With r²SCAN+SOC, we obtain for holes in Sr3CaPtO6 (space group R-3c) (remark: The holes are so heavy that they may hop rather than move in bands, which the calculation assumes) a thermopower at 300 K for a doping level of 1e+18 cm⁻³ of 744 uV/K, a thermopower at 300 K for a doping level of 1e+19 cm⁻³ of 546 uV/K, a thermopower at 300 K for a doping level of 1e+20 cm⁻³ of 348 uV/K and a thermopower at 300 K for a doping level of 1e+21 cm⁻³ of 154 uV/K.
With HSE06+SOC, we obtain for n-type carriers in LiMg2Ga (space group Fm-3m) a thermopower at 300 K for a doping level of 1e+18 cm⁻³ of -4 uV/K, a thermopower at 300 K for a doping level of 1e+19 cm⁻³ of -4 uV/K, a thermopower at 300 K for a doping level of 1e+20 cm⁻³ of -4 uV/K and a thermopower at 300 K for a doping level of 1e+21 cm⁻³ of -7 uV/K.
With HSE06+SOC, we obtain for free holes in AgCd2GaSe4 (space group I-42m) a thermopower at 300 K for a doping level of 1e+18 cm⁻³ of 467 uV/K, a thermopower at 300 K for a doping level of 1e+19 cm⁻³ of 278 uV/K, a thermopower at 300 K for a doping level of 1e+20 cm⁻³ of 133 uV/K and a thermopower at 300 K for a doping level of 1e+21 cm⁻³ of 52 uV/K.
With HSE06+SOC, we obtain for n-type carriers in AgZn3InS5 (space group P1) a thermopower at 300 K for a doping level of 1e+18 cm⁻³ of -290 uV/K, a thermopower at 300 K for a doping level of 1e+19 cm⁻³ of -118 uV/K and a thermopower at 300 K for a doping level of 1e+20 cm⁻³ of -31 uV/K.
Calculations on electrons in Hg3CdSe4 (space group Pmn21) with HSE06+SOC yield a thermopower at 300 K for a doping level of 1e+18 cm⁻³ of -98 uV/K and a thermopower at 300 K for a doping level of 1e+19 cm⁻³ of -37 uV/K.
With r²SCAN+SOC, we obtain for n-type carriers in MgIn2SnO6 (space group R3) a thermopower at 300 K for a doping level of 1e+18 cm⁻³ of -316 uV/K, a thermopower at 300 K for a doping level of 1e+19 cm⁻³ of -138 uV/K and a thermopower at 300 K for a doping level of 1e+20 cm⁻³ of -37 uV/K.
With r²SCAN+SOC, we obtain for free holes in PbZrO4 (space group I41/a) a thermopower at 300 K for a doping level of 1e+18 cm⁻³ of 676 uV/K, a thermopower at 300 K for a doping level of 1e+19 cm⁻³ of 478 uV/K, a thermopower at 300 K for a doping level of 1e+20 cm⁻³ of 282 uV/K and a thermopower at 300 K for a doping level of 1e+21 cm⁻³ of 119 uV/K.
Calculations on n-type carriers in Mg2PdO4 (space group Cmmm) with HSE06+SOC yield a thermopower at 300 K for a doping level of 1e+18 cm⁻³ of -534 uV/K, a thermopower at 300 K for a doping level of 1e+19 cm⁻³ of -344 uV/K, a thermopower at 300 K for a doping level of 1e+20 cm⁻³ of -194 uV/K and a thermopower at 300 K for a doping level of 1e+21 cm⁻³ of -77 uV/K.
Calculations on n-type carriers in TaNb3V4O20 (space group Pm) with r²SCAN+SOC yield a thermopower at 300 K for a doping level of 1e+18 cm⁻³ of -503 uV/K, a thermopower at 300 K for a doping level of 1e+19 cm⁻³ of -310 uV/K, a thermopower at 300 K for a doping level of 1e+20 cm⁻³ of -143 uV/K and a thermopower at 300 K for a doping level of 1e+21 cm⁻³ of -41 uV/K.
Calculations on electrons in Ag2SiP2 (space group I-42d) with r²SCAN+SOC (remark: The undoped crystal's own electrons and holes change the coefficient by 10 μV/K or more up to 10¹⁸ per cm³ at 600 K and up to 10¹⁹ at 900 K, and the second set's often at heavier doping and lower temperature too. Those values hang on the gap, and on giving electrons and holes the same relaxation time. r2SCAN usually makes a gap too narrow. HSE06 gives these bands a gap of 0.62 eV) yield a thermopower at 300 K for a doping level of 1e+18 cm⁻³ of -353 uV/K, a thermopower at 300 K for a doping level of 1e+19 cm⁻³ of -164 uV/K and a thermopower at 300 K for a doping level of 1e+20 cm⁻³ of -38 uV/K.
Calculations on free holes in BaZnOTe (space group P63mc) with HSE06+SOC yield a thermopower at 300 K for a doping level of 1e+18 cm⁻³ of 434 uV/K, a thermopower at 300 K for a doping level of 1e+19 cm⁻³ of 243 uV/K, a thermopower at 300 K for a doping level of 1e+20 cm⁻³ of 89 uV/K and a thermopower at 300 K for a doping level of 1e+21 cm⁻³ of 19 uV/K.
With r²SCAN+SOC, we obtain for n-type carriers in hafnium zirconate (HfZrO4) (space group P-4m2) a thermopower at 300 K for a doping level of 1e+18 cm⁻³ of -506 uV/K, a thermopower at 300 K for a doping level of 1e+19 cm⁻³ of -311 uV/K, a thermopower at 300 K for a doping level of 1e+20 cm⁻³ of -138 uV/K and a thermopower at 300 K for a doping level of 1e+21 cm⁻³ of -83 uV/K.